First-principles data

Y3InN4 (yttrium indium nitride) in Pm-3m, on the lattice of Sc3InN4
functional: LDA
nearest-neighbor distance averaged over all atoms: 2.243 Å
average of the 6 shortest interatomic distances from the Y site: 2.243 Å

ordered InP0.8As0.2 in R3m, +3% biaxial strain in the (0001) plane, other dimensions held
functional: PBE
nearest-neighbor distance averaged over all atoms: 2.622 Å
distance from indium to the closest atom in its first coordination shell: 2.608 Å
longest In–neighbour distance in the first coordination sphere: 2.702 Å

GeBi2Te4, sheet, on the lattice of MnBi2Te4
functional: PBEsol
nearest-neighbor distance averaged over all atoms: 2.998 Å
thickness between the outermost atoms: 11.03 Å
average of the 6 shortest interatomic distances from the Ge site: 2.962 Å

Na2Pt intermetallic in P6_3/mmc
functional: PBEsol
nearest-neighbor distance averaged over all atoms: 2.876 Å
unit-cell edge length a: 4.874 Å
c lattice constant: 6.000 Å
average Na-site bond length (first coordination sphere): 3.100 Å

CsO3Cl in R3m, +1.5% biaxial strain in the (11-20) plane, other dimensions held
functional: PBE
nearest-neighbor distance averaged over all atoms: 1.871 Å
distance from chlorine to the closest atom in its first coordination shell: 1.511 Å
longest Cl–neighbour distance in the first coordination sphere: 1.511 Å

Ge2SSe, sheet, +2% uniaxial strain in its plane, at right angles to a shortest lattice vector, other dimensions held
functional: PBEsol
nearest-neighbor distance averaged over all atoms: 2.439 Å
thickness between the outermost atoms: 2.478 Å
distance from sulfur to the closest atom in its first coordination shell: 2.366 Å
longest S–neighbour distance in the first coordination sphere: 2.524 Å

ordered Zr0.25Ti0.75Re2 in P3m1, +6.75% shear strain between [11-20] and [1-100]
functional: r²SCAN
nearest-neighbor distance averaged over all atoms: 2.642 Å
distance from titanium to the closest atom in its first coordination shell: 2.897 Å
longest Ti–neighbour distance in the first coordination sphere: 3.212 Å

ZnInGe in F-43m, on the lattice of LiInGe
functional: PBEsol
nearest-neighbor distance averaged over all atoms: 2.723 Å
average of the 4 shortest interatomic distances from the Zn site: 2.723 Å

MgSrLi2AsPO8 in P3, on the lattice of Li2BaMgAsPO8
functional: PBEsol
nearest-neighbor distance averaged over all atoms: 1.788 Å
average of the 12 shortest interatomic distances from the Sr site: 2.863 Å

Mg2PtAg intermetallic in P4/mmm, +5.4% shear strain between [100] and [001]
functional: PBEsol
nearest-neighbor distance averaged over all atoms: 2.711 Å
distance from magnesium to the closest atom in its first coordination shell: 2.677 Å
longest Mg–neighbour distance in the first coordination sphere: 3.272 Å

W2Se3Te, sheet, +3.2% biaxial strain in its plane
functional: PBE
nearest-neighbor distance averaged over all atoms: 2.597 Å
thickness between the outermost atoms: 3.487 Å
distance from tungsten to the closest atom in its first coordination shell: 2.560 Å
longest W–neighbour distance in the first coordination sphere: 2.747 Å

Mn3Fe2Ni5 intermetallic in P4/mmm, +1.5% biaxial strain in the (001) plane, other dimensions held
functional: PBE
nearest-neighbor distance averaged over all atoms: 2.525 Å
distance from nickel to the closest atom in its first coordination shell: 2.476 Å
longest Ni–neighbour distance in the first coordination sphere: 3.021 Å

KLaZr2O6 in P4/mmm, on the lattice of KLaTi2O6
functional: PBE
nearest-neighbor distance averaged over all atoms: 2.116 Å
average of the 6 shortest interatomic distances from the Zr site: 1.984 Å

Sn2HfSiO8 in P2/m, on the lattice of HfTi2SiO8
functional: PBEsol
nearest-neighbor distance averaged over all atoms: 1.901 Å
average of the 6 shortest interatomic distances from the Sn site: 2.005 Å

TiW4 in C2/m, -2.25% uniaxial strain along [010], other dimensions held
functional: PBE
nearest-neighbor distance averaged over all atoms: 2.695 Å
distance from titanium to the closest atom in its first coordination shell: 2.716 Å
longest Ti–neighbour distance in the first coordination sphere: 2.775 Å

Hf3MoN2 (hafnium molybdenum nitride) in Amm2, on the lattice of Hf3ZrN2
functional: PBEsol
nearest-neighbor distance averaged over all atoms: 2.197 Å
average of the 3 shortest interatomic distances from the Mo site: 2.205 Å

ordered InOCl0.5Br0.5 in Pmm2, +1.5% shear strain between [100] and [001]
functional: PBE+D3(BJ)
nearest-neighbor distance averaged over all atoms: 2.307 Å
distance from indium to the closest atom in its first coordination shell: 2.155 Å
longest In–neighbour distance in the first coordination sphere: 2.270 Å

Ti2Ta2Co5Ni intermetallic in P4mm, +2% uniaxial strain along [001], other dimensions held
functional: PBEsol
nearest-neighbor distance averaged over all atoms: 2.537 Å
distance from nickel to the closest atom in its first coordination shell: 2.468 Å
longest Ni–neighbour distance in the first coordination sphere: 2.582 Å

SrPbTi2O6 (strontium lead titanium oxide) in P4/mmm, -3% biaxial strain in the (001) plane, other dimensions held
functional: r²SCAN
nearest-neighbor distance averaged over all atoms: 2.074 Å
distance from lead to the closest atom in its first coordination shell: 2.692 Å
longest Pb–neighbour distance in the first coordination sphere: 2.765 Å

MgY4ScFe2 intermetallic in R-3m, on the lattice of MgY4ScOs2
functional: PBE
nearest-neighbor distance averaged over all atoms: 3.014 Å
average of the 14 shortest interatomic distances from the Fe site: 3.285 Å

C15 V2Hf in Fd-3m, +2% biaxial strain in the (001) plane, other dimensions held
functional: PBEsol
nearest-neighbor distance averaged over all atoms: 2.719 Å
distance from vanadium to the closest atom in its first coordination shell: 2.577 Å
longest V–neighbour distance in the first coordination sphere: 2.603 Å

MnCl2, sheet
functional: PBE
nearest-neighbor distance averaged over all atoms: 2.551 Å
thickness between the outermost atoms: 2.776 Å
unit-cell edge length a: 3.706 Å
average of the 6 shortest interatomic distances from the Mn site: 2.551 Å

HfNbN2 in P4/mmm, on the lattice of HfZrN2
functional: PBEsol
nearest-neighbor distance averaged over all atoms: 2.225 Å
average of the 6 shortest interatomic distances from the Nb site: 2.254 Å

TaNbC2 in C2/m, +1.6% uniaxial strain along [001], other dimensions held
functional: r²SCAN
nearest-neighbor distance averaged over all atoms: 2.238 Å
distance from tantalum to the closest atom in its first coordination shell: 2.227 Å
longest Ta–neighbour distance in the first coordination sphere: 2.256 Å